Computed values

1. LaFe4Al (Cmmm): DFT-r2SCAN La 5d PDOS per atom integrated over occupied states 2.5, DOS-weighted average of E − E_F over occupied La 5d states -2.34 eV, La 4f PDOS per atom integrated over occupied states 0.2, DOS-weighted average of E − E_F over occupied La 4f states -1.61 eV, Fe 3d PDOS per atom integrated over occupied states 6.7, DOS-weighted average of E − E_F over occupied Fe 3d states -2.41 eV
2. HfGa7 (Fm-3m): DFT-r2SCAN Hf 5d PDOS per atom integrated over occupied states 3.2, DOS-weighted average of E − E_F over occupied Hf 5d states -2.83 eV, Ga 4s PDOS per atom integrated over occupied states 1.1, DOS-weighted average of E − E_F over occupied Ga 4s states -5.78 eV, Ga 4p PDOS per atom integrated over occupied states 1.9, DOS-weighted average of E − E_F over occupied Ga 4p states -4.46 eV
3. MnFe2InC (C2/m): DFT-r2SCAN Mn 3d PDOS per atom integrated over occupied states 5.6, DOS-weighted average of E − E_F over occupied Mn 3d states -2.70 eV, Fe 3d PDOS per atom integrated over occupied states 6.6, DOS-weighted average of E − E_F over occupied Fe 3d states -2.92 eV, In 5s PDOS per atom integrated over occupied states 1.3, DOS-weighted average of E − E_F over occupied In 5s states -6.80 eV
4. Ba3P (R-3m): r2SCAN+rVV10 Ba 5p PDOS per atom integrated over occupied states 6.0, DOS-weighted average of E − E_F over occupied Ba 5p states -14.42 eV, P 3p PDOS per atom integrated over occupied states 5.0, DOS-weighted average of E − E_F over occupied P 3p states -1.82 eV
5. Rb2PoBr2Cl4 (I4/m): r2SCAN+rVV10 Rb 4p PDOS per atom integrated over occupied states 6.0, rubidium 4p band centre (filled states only, valence band top at zero) -9.14 eV, Po 6p PDOS per atom integrated over occupied states 2.5, Br 4p PDOS per atom integrated over occupied states 5.5, bromine 4p band centre (filled states only, valence band top at zero) -1.27 eV, Cl 3p PDOS per atom integrated over occupied states 5.5
6. Sn2VF6 (C2/c): r2SCAN+U F 2p PDOS per atom integrated over occupied states 5.6, fluorine 2p band centre (filled states only, valence band top at zero) -6.00 eV
7. Sr3YMn2O8 (Amm2): r2SCAN+U Y 4d PDOS per atom integrated over occupied states 1.2, DOS-weighted average of E − E_F over occupied Y 4d states -3.96 eV, Mn 3d PDOS per atom integrated over occupied states 4.9, DOS-weighted average of E − E_F over occupied Mn 3d states -4.83 eV, O 2p PDOS per atom integrated over occupied states 5.1, DOS-weighted average of E − E_F over occupied O 2p states -3.68 eV
8. Ba6P2I3Cl (C2/m): r2SCAN+rVV10 Ba 5p PDOS per atom integrated over occupied states 6.0, DOS-weighted average of E − E_F over occupied Ba 5p states -14.75 eV, P 3p PDOS per atom integrated over occupied states 5.0, DOS-weighted average of E − E_F over occupied P 3p states -2.30 eV, I 5p PDOS per atom integrated over occupied states 5.7, DOS-weighted average of E − E_F over occupied I 5p states -5.46 eV
9. CsLiThO3 (Cmcm): DFT-r2SCAN O 2p PDOS per atom integrated over occupied states 4.9, oxygen 2p band centre (filled states only, valence band top at zero) -1.41 eV
10. Na2PbUS4 (P2/m): DFT-r2SCAN S 3p PDOS per atom integrated over occupied states 4.7, sulfur 3p band centre (filled states only, valence band top at zero) -2.85 eV
11. Ta3Nb2Ru (Imma): DFT-r2SCAN Ta 5d PDOS per atom integrated over occupied states 3.9, DOS-weighted average of E − E_F over occupied Ta 5d states -2.09 eV, Nb 4d PDOS per atom integrated over occupied states 4.4, DOS-weighted average of E − E_F over occupied Nb 4d states -1.83 eV, Ru 4d PDOS per atom integrated over occupied states 7.2, DOS-weighted average of E − E_F over occupied Ru 4d states -2.88 eV
12. Ca3AlGe2 (Pnma): DFT-r2SCAN Al 3p PDOS per atom integrated over occupied states 2.5, DOS-weighted average of E − E_F over occupied Al 3p states -3.24 eV, Ge 4s PDOS per atom integrated over occupied states 1.5, DOS-weighted average of E − E_F over occupied Ge 4s states -8.22 eV, Ge 4p PDOS per atom integrated over occupied states 3.9, DOS-weighted average of E − E_F over occupied Ge 4p states -1.93 eV
13. NbRhGa (P-6m2): DFT-r2SCAN Ga 4p PDOS per atom integrated over occupied states 2.3, DOS-weighted average of E − E_F over occupied Ga 4p states -3.24 eV
14. La2Ni4ZnSb3 (P-4m2): DFT-r2SCAN Zn 3d PDOS per atom integrated over occupied states 10, DOS-weighted average of E − E_F over occupied Zn 3d states -7.35 eV, Sb 5s PDOS per atom integrated over occupied states 1.5, DOS-weighted average of E − E_F over occupied Sb 5s states -10.18 eV, Sb 5p PDOS per atom integrated over occupied states 3.7, DOS-weighted average of E − E_F over occupied Sb 5p states -3.65 eV
15. CaHfBr6 (P-31m): r2SCAN+rVV10 Hf 5d PDOS per atom integrated over occupied states 2.5, Br 4p PDOS per atom integrated over occupied states 5.4, bromine 4p band centre (filled states only, valence band top at zero) -1.58 eV
16. Pb4HgF10 (R-3m): DFT-r2SCAN Pb 6s PDOS per atom integrated over occupied states 1.9, lead 6s band centre (filled states only, valence band top at zero) -4.29 eV, Pb 6p PDOS per atom integrated over occupied states 0.7, lead 6p band centre (filled states only, valence band top at zero) -3.26 eV, Hg 5d PDOS per atom integrated over occupied states 9.9, mercury 5d band centre (filled states only, valence band top at zero) -4.06 eV
17. Sr3Pt2Sn4 (C2/m): DFT-r2SCAN Pt 5d PDOS per atom integrated over occupied states 9.2, DOS-weighted average of E − E_F over occupied Pt 5d states -3.27 eV, Sn 5s PDOS per atom integrated over occupied states 1.6, DOS-weighted average of E − E_F over occupied Sn 5s states -7.41 eV, Sn 5p PDOS per atom integrated over occupied states 3.2, DOS-weighted average of E − E_F over occupied Sn 5p states -2.51 eV
18. NiSn2F6 (C2/c): r2SCAN+U Ni 3d PDOS per atom integrated over occupied states 8.1, nickel 3d band centre (filled states only, valence band top at zero) -2.67 eV, Sn 5s PDOS per atom integrated over occupied states 1.8, tin 5s band centre (filled states only, valence band top at zero) -3.17 eV, Sn 5p PDOS per atom integrated over occupied states 0.8, tin 5p band centre (filled states only, valence band top at zero) -3.68 eV
19. C17H18N2O (P-1): r2SCAN+rVV10 N 2p PDOS per atom integrated over occupied states 3.5, nitrogen 2p band centre (filled states only, valence band top at zero) -3.79 eV
20. La3Cu2Sn4 (C2/m): DFT-r2SCAN Sn 5s PDOS per atom integrated over occupied states 1.4, DOS-weighted average of E − E_F over occupied Sn 5s states -7.53 eV, Sn 5p PDOS per atom integrated over occupied states 2.9, DOS-weighted average of E − E_F over occupied Sn 5p states -2.38 eV
21. C10H9FN2O4 (P-1): r2SCAN+rVV10 N 2p PDOS per atom integrated over occupied states 2.5, nitrogen 2p band centre (filled states only, valence band top at zero) -6.44 eV, F 2p PDOS per atom integrated over occupied states 5.2, fluorine 2p band centre (filled states only, valence band top at zero) -6.19 eV
22. Ca2ScInO (P4/mmm): DFT-r2SCAN Sc 3d PDOS per atom integrated over occupied states 1.7, DOS-weighted average of E − E_F over occupied Sc 3d states -1.98 eV, In 5s PDOS per atom integrated over occupied states 1.4, DOS-weighted average of E − E_F over occupied In 5s states -5.54 eV, In 5p PDOS per atom integrated over occupied states 3.5, DOS-weighted average of E − E_F over occupied In 5p states -1.38 eV
23. Cs3Hg2CdCl9 (P-3m1): r2SCAN+rVV10 Cs 5p PDOS per atom integrated over occupied states 6.0, cesium 5p band centre (filled states only, valence band top at zero) -6.51 eV, Hg 5d PDOS per atom integrated over occupied states 10, mercury 5d band centre (filled states only, valence band top at zero) -5.64 eV, Cd 4d PDOS per atom integrated over occupied states 10, cadmium 4d band centre (filled states only, valence band top at zero) -7.30 eV
24. Ca2Ir4Ge3Si (P-4m2): DFT-r2SCAN Si 3p PDOS per atom integrated over occupied states 2.8, DOS-weighted average of E − E_F over occupied Si 3p states -4.19 eV